crystal & symmetry & system & method & result \\
\hline
V-Re-Al compound V₃Re₂Al & P4/mmm & constrained to the V₃Ta₂Al lattice & r2SCAN & mean distance to the nearest neighbour 2.675 Å; mean distance from the Re site to its 14 nearest neighbours 2.874 Å \\
Cu2MoCl6 & R-3 & +1.5% biaxial strain in the (0001) plane & HSE06+D3(BJ) & net magnetic moment 0.22 μB per atom \\
Y-Mg-Al compound YMgAl₄ & F4̄3m & - & mBEEF & volume 19.4 Å³ per atom \\
CsReF6 & R-3m & - & MS2 & net magnetic moment 0.25 μB per atom \\